1. NH2/NH-terminated β-Si3N4(10-10) (4.5 NH2 nm⁻², 4.5 NH nm⁻²), band of the Si-N stretch of NH2 bonded to Si (2 modes per cell) at the reacting site after the step N-H* + Hf(NMe2)4 → N-Hf(NMe2)3* + HNMe2, A_cell = 1.3 nm²: rev-vdW-DF2 (remark: the product may have lower forms) mean bond distance of the stretching bonds 1.746 Å
2. GaP (F-43m) with 6.25% of the Ga atoms replaced by C (1.5×10²¹ cm⁻³), periodically doped with neutral impurities, r2SCAN cell parameters from before doping, excluding SOC: TASK on r²SCAN geometries (remark: not checked against measurements) L-valley energy relative to the conduction band minimum in the undoped host 0.239 eV, conduction band energy at the Γ point with respect to the CBM in the pristine host 0.808 eV, change in Γ-valley energy upon doping, measured from the conduction band edge 0.246 eV
3. gas-phase N2H4 oxidative addition to Ir(Me-amd)(CO)2 (product Ir(Me-amd)(NH2)2(CO)2), Me-amd: N,N'-dimethylacetamidinate: ωB97M-V//ωB97X-D3(BJ) (remark: this method missed its lab check on transition metals' reaction enthalpies) enthalpy change of the reaction at 298 K -52.5 kJ mol⁻¹, Gibbs free energy change for the reaction at 100 °C and 1 bar 11.9 kJ mol⁻¹, Gibbs free energy change for the reaction at 200 °C and 1 bar 28.3 kJ mol⁻¹, Gibbs free energy change for the reaction at 300 °C and 1 bar 44.1 kJ mol⁻¹, Gibbs free energy change for the reaction at 400 °C and 1 bar 59.6 kJ mol⁻¹
4. SeMoS/SMoSe bilayer of Janus MoSSe in the AbA BcB configuration, under 2 GPa of vertical compressive stress, atomic planes lettered upward, capitals mark anions: rev-vdW-DF2 (remark: not checked against measurements; sensitive to the choice of valence shells) interlayer distance between facing atomic planes 2.784 Å